DFT results

| crystal | system | method | remark | result |
|---|---|---|---|---|
| 8-formula-unit perovskite SrZrO3 cell containing 1 La and 1 Na in place of Sr atoms | lowest-energy configuration found, zero stress, space group Pm | r2SCAN+rVV10 | not checked against measurements | normalized projection of the VBM onto O atoms 0.95; proportion of the conduction band edge derived from zirconium states 0.83; proportion of the conduction band edge derived from oxygen states 0.08; proportion of the conduction band edge derived from strontium states 0.08 |
| perovskite cell of 8 BaTiO3 units with co-substitution of 1 Ti by In and 1 O by F | energetically preferred among sampled configurations, mechanically free, P1 structure | r2SCAN+rVV10 | not checked against measurements | normalized projection of the VBM onto O atoms 0.99; proportion of the conduction band edge derived from titanium states 0.90; proportion of the conduction band edge derived from oxygen states 0.09 |
| Sr4Ti3O10:Pb (Ruddlesden-Popper structure, 1 Pb in place of Sr per 2 f.u.) | P1 space group, no applied stress | r2SCAN+rVV10 | not checked against measurements | normalized projection of the VBM onto O atoms 0.63; normalized projection of the VBM onto Pb atoms 0.32; proportion of the conduction band edge derived from titanium states 0.95 |
| Ruddlesden-Popper Sr4Ti3O10 | (001) film clamped to the lattice of LaNiO3, space group Cmce | r2SCAN+rVV10 | not checked against measurements; the Ruddlesden-Popper cell can't hold tilts that may lower it | normalized projection of the VBM onto O atoms 0.97; proportion of the conduction band edge derived from titanium states 0.95 |
| perovskite SrZrO3 with 2 substitutional Na_Sr and 1 V_O in 8 formula units | lowest-energy configuration found, zero stress, space group Pm | r2SCAN+rVV10 | not checked against measurements | normalized projection of the VBM onto O atoms 0.96; proportion of the conduction band edge derived from zirconium states 0.42; proportion of the conduction band edge derived from oxygen states 0.33; proportion of the conduction band edge derived from strontium states 0.24 |
| Sr4Ti3O10:Ba (Ruddlesden-Popper structure, 2 Ba in place of Sr per 2 f.u.) | lowest-energy configuration in the search, zero-stress geometry, symmetry Cm | r2SCAN+rVV10 | not checked against measurements | normalized projection of the VBM onto O atoms 0.99; proportion of the conduction band edge derived from titanium states 0.95 |
| Zn/F co-substituted anatase TiO2 with 1 Zn on the Ti sublattice and 2 F on the O sublattice per 16 f.u. | stress-free P-4m2 cell, most stable atomic arrangement found | r2SCAN+rVV10 | not checked against measurements | normalized projection of the VBM onto O atoms 0.81; normalized projection of the VBM onto Zn atoms 0.14; normalized projection of the VBM onto Ti atoms 0.05; proportion of the conduction band edge derived from titanium states 0.97 |
| rutile-structured TiO2 with Ti-site co-substitution of 3 Ta and 1 Li per 16-f.u. supercell | lowest-energy configuration in the search, zero-stress geometry, symmetry Cm | r2SCAN+rVV10 | not checked against measurements; the rutile cell can't hold a distortion that may lower it | normalized projection of the VBM onto O atoms 0.97; proportion of the conduction band edge derived from titanium states 0.89; proportion of the conduction band edge derived from oxygen states 0.06; proportion of the conduction band edge derived from tantalum states 0.06 |